DFT results

At the DFT-r2SCAN level, LaAl4 (I4/mmm) shows a D_calc of 3.86 g/cm3, an energy relative to competing phases of 5 meV/atom, an atomization energy per atom of 4.04 eV/atom and a density of states at the Fermi energy of 0.50 per eV per atom. As measured, LaAl4 (I4/mmm) has a density of 4.08 g/cm³ (tetragonal, X-ray density).

At the Boltzmann equation in the hybrid HSE06 level, EuCuTeF (P4/nmm) (temperature: 300) shows a mean frequency-normalised phonon linewidth at 300 K from HSE06 Boltzmann transport of 9.15 %.

At the Boltzmann equation in r2SCAN level, AlSiO3 (P-31m) shows a Wigner coherence term as a fraction of the total lattice thermal conductivity at 300 K (r2SCAN, Boltzmann transport) of 1.02 %, a ratio of largest to smallest principal lattice thermal conductivity at 300 K from the phonon Boltzmann equation at the r²SCAN level of 1.50, a smallest principal value of the lattice thermal conductivity tensor at 300 K calculated with the r²SCAN functional of 45.7 W/m·K, an average phonon linewidth-to-frequency ratio at 300 K from the Boltzmann transport equation with r2SCAN of 0.54 % and an isotropic average of the lattice thermal conductivity tensor at 300 K (Boltzmann transport, r2SCAN meta-GGA) of 61.02 W/m·K.

According to DFT-HSE06, Na3BeAlSi2O8 (P2_12_12) has a calculated band gap of 6.22 eV.